Calculated properties

Within r2SCAN, Y4Rh3 in R-3m is found to have an average Bader volume per Y atom of 16.6 Å³ and an average Bader volume per Rh atom of 30.4 Å³.
Within r2SCAN, NpHO in R-3m is found to have an average Bader volume per Np atom of 19.6 Å³, an average Bader volume per O atom of 13.4 Å³ and an average Bader volume per H atom of 9.0 Å³.
Within r2SCAN, ZrCu4Al8 in I4/mmm is found to have an average Bader volume per Zr atom of 16.6 Å³, an average Bader volume per Cu atom of 18.8 Å³ and an average Bader volume per Al atom of 12.0 Å³.
Within r2SCAN+rVV10, AgCuPSe4 in I-4 is found to have an average Bader volume per Ag atom of 21.6 Å³, an average Bader volume per Cu atom of 14.5 Å³, an average Bader volume per P atom of 15.1 Å³ and an average Bader volume per Se atom of 29.7 Å³.
Within r2SCAN+rVV10, K2LaUS4 in P2/m is found to have an average Bader volume per K atom of 21.2 Å³, an average Bader volume per La atom of 21.4 Å³, an average Bader volume per U atom of 21.9 Å³ and an average Bader volume per S atom of 34.3 Å³.
Ca2RhIn3 in P63/mmc was studied in r2SCAN, where its average Bader volume per Ca atom equals 15.2 Å³, its average Bader volume per Rh atom equals 27.2 Å³ and its average Bader volume per In atom equals 27.4 Å³.
Within r2SCAN+rVV10, RbP15 in P-1 is found to have an average Bader volume per Rb atom of 28.3 Å³ and an average Bader volume per P atom of 23.2 Å³.
Within r2SCAN, Sr3NF3 in Pm-3m is found to have an average Bader volume per Sr atom of 18.0 Å³, an average Bader volume per N atom of 21.8 Å³ and an average Bader volume per F atom of 19.1 Å³.
BaMgRh in P4/nmm was studied in r2SCAN, where its average Bader volume per Ba atom equals 31.3 Å³, its average Bader volume per Mg atom equals 7.1 Å³ and its average Bader volume per Rh atom equals 40.4 Å³.
YMg2Pd5 in I4/mmm was studied in r2SCAN, where its average Bader volume per Y atom equals 13.5 Å³, its average Bader volume per Mg atom equals 5.4 Å³ and its average Bader volume per Pd atom equals 21.4 Å³.
BaMgNiF6 in P-31c was studied in r2SCAN+U, where its average Bader volume per Ba atom equals 26.0 Å³, its average Bader volume per Mg atom equals 4.5 Å³, its average Bader volume per Ni atom equals 8.8 Å³ and its average Bader volume per F atom equals 15.8 Å³.
Y3Ir in Pnma was studied in r2SCAN, where its average Bader volume per Y atom equals 22.4 Å³ and its average Bader volume per Ir atom equals 41.4 Å³.